Computed values

transition-state theory on r2SCAN+rVV10 with PBEsol's prefactor predicts that an isolated Au adatom on Rh(111) under 3% biaxial compressive strain (remark: not checked against measurements; the slab's magnetism may be an artefact; only a scale, as the barrier is under 3 kT) has a rate constant k<sub>hop</sub>(250 °C) per path, easiest direction of 8.2e+10 s⁻¹ and a rate constant k<sub>hop</sub>(400 °C) per path, easiest direction of 1.5e+11 s⁻¹.
transition-state theory on rev-vdW-DF2 gives H₁/h-BN monolayer (single adatom) (remark: the same calculation in r2SCAN+rVV10 missed its lab check on barriers; the prefactor is assumed, and may be tenfold off) a rate constant k<sub>hop</sub>(25 °C) per path, easiest direction of 6.8e+10 s⁻¹ and a rate constant k<sub>hop</sub>(100 °C) per path, easiest direction of 2.1e+11 s⁻¹.
transition-state theory on PBEsol with r2SCAN+rVV10's prefactor predicts that an isolated Ru adatom on Cu(111) under 1.5% biaxial compressive strain (remark: not checked against measurements; only a scale, as the barrier is under 3 kT) has a rate constant k<sub>hop</sub>(25 °C) per path, easiest direction of 6.8e+11 s⁻¹, a rate constant k<sub>hop</sub>(100 °C) per path, easiest direction of 8.3e+11 s⁻¹, a rate constant k<sub>hop</sub>(250 °C) per path, easiest direction of 1e+12 s⁻¹ and a rate constant k<sub>hop</sub>(400 °C) per path, easiest direction of 1.2e+12 s⁻¹.
transition-state theory on r2SCAN+rVV10 gives a single adatom of Sn on a one-layer-thick MoTe<sub>2</sub> sheet (remark: this method missed its lab check on barriers; a lower route may have been missed; functionals disagree on its spin; the prefactor is assumed, and may be tenfold off) a rate constant k<sub>hop</sub>(25 °C) per path, easiest direction of 2.6e+10 s⁻¹, a rate constant k<sub>hop</sub>(100 °C) per path, easiest direction of 9.7e+10 s⁻¹ and a rate constant k<sub>hop</sub>(250 °C) per path, easiest direction of 4.8e+11 s⁻¹.